- Sc5Rh6Ga (Immm), (0 0 1)-oriented surface, d_slab = 13.3 Å: GAM work function 3.77 eV
- LaYAgZn (F-43m), (1 1 0)-oriented surface, d_slab = 7.7 Å: DFT-LDA work function 3.37 eV
- CaGaAl2 (Pnma), (001) surface, 16.9 Å film: GGA-PBEsol work function 3.84 eV
- Ag2CuSbTe4 (I-42m), (1 0 0)-oriented surface, d_slab = 6.2 Å: GGA-PBEsol work function 4.98 eV
- LiScPdSn (F-43m), (1 1 0)-oriented surface, d_slab = 6.8 Å: DFT-LDA work function 2.68 eV
- Au3GeSb (P-1), (0 1 0)-oriented surface, d_slab = 6.2 Å: vdW-DF2 work function 4.80 eV
- RhPdAs, (100)-oriented film, ≈8-Å-thick layer with the outermost Rh substituted by Cu, indices in the ordered crystal's lattice basis: GGA-PBEsol work function 4.90 eV
- V3PtN (C2/m), (1 0 0)-oriented surface, d_slab = 17.6 Å: r²SCAN+SOC work function 4.91 eV